DFT-LDA run on La- and Nb-codoped o-HfO2 (Pca2₁), La at 12.5% and Nb at 12.5% of the cation sublattice, no applied stress, one SQS realization with cell contents Hf24La4Nb4O64 (remark: not checked against measurements) finished: mean optical dielectric constant = 5.42
PBEsol + Boltzmann transport run on H-adsorbed bcc Mo(111), 1 H atom per simulation cell, surface area per cell: 155 Å² (remark: the same calculation in r2SCAN missed its lab check) finished: 1 − p, with p the Fuchs specularity parameter (0 for specular reflection) = 0.945, surface-scattering contribution to the resistivity–thickness product per surface, thick-film limit = 10.64 μΩ cm nm, cross section for diffuse scattering per defect = -1.6 Å², added resistivity × thickness versus the clean surface, scaled to one defect per nm² = -0.18 μΩ cm nm
transition-state theory on HSE06-D3(BJ)//r2SCAN+rVV10 run on hydroxylated m-ZrO2(001), OH_br density = 7.5 nm⁻² (br = bridging), reaction O-H* + O-Hf(NEtMe)3* → (O)2Hf(NEtMe)2* + HNEtMe (later ligand exchange; following O-H* + Hf(NEtMe)4 → O-Hf(NEtMe)3* + HNEtMe; the grafted Hf is bonded to two O and one OH of the surface), surface supercell of 1.07 nm² (remark: r2SCAN+rVV10 missed its lab check on barriers) finished: lg(k/s⁻¹) at 100 °C = 8.7, lg(k/s⁻¹) at 200 °C = 9.6, lg(k/s⁻¹) at 300 °C = 10.1, lg(k/s⁻¹) at 400 °C = 10.5
B2GP-PLYP-D3(BJ)//ωB97X-D3(BJ) run on gaseous ReH3, name: rhenium trihydride (remark: the singlet is spin-contaminated, so the true gap may differ much; a ground state's spin is unsure) finished: E(singlet) − E(quintet) = 0.45 eV